Simulation summary

- wurtzite gallium nitride [P63mc], Be interstitial paired with a substitutional Fe impurity at the Ga site (Be_i–Fe_Ga), charge +2, spin 5/2, about Cs symmetry, nucleus: N with 1 Fe at 1.95 Å and 3 Ga at 1.95 to 1.96 Å, 1.95 Å from the atom with the most spin, mean of 2 alike: PBEsol on HSE06 geometries isotropic hyperfine parameter A_iso of ¹⁴N 4.10 MHz, axial part b of the ¹⁴N hyperfine interaction (A∥ = a_iso + 2b) 0.98 MHz, e²Qq/h (¹⁴N) -0.58 MHz, N↑ − N↓ in the atom's Voronoi cell 0.219 electrons
- 2H-aluminum nitride, H interstitial paired with a substitutional Ge impurity at the Al site (H_i–Ge_Al), charge +1, spin 1/2, about Cs symmetry, nucleus: N with 4 Al at 1.89 to 1.93 Å and 1 H at 2.10 Å, 2.1 Å from the atom with the most spin: HSE06 hybrid DFT (remark: this charge is never the stable one) isotropic hyperfine parameter A_iso of ¹⁴N 13.6 MHz, axial part b of the ¹⁴N hyperfine interaction (A∥ = a_iso + 2b) 3.78 MHz, e²Qq/h (¹⁴N) 0.24 MHz, EFG asymmetry (Vxx − Vyy)/Vzz 0.21, N↑ − N↓ in the atom's Voronoi cell 0.068 electrons, s-orbital spin population in the atom's PAW sphere 0.005 electrons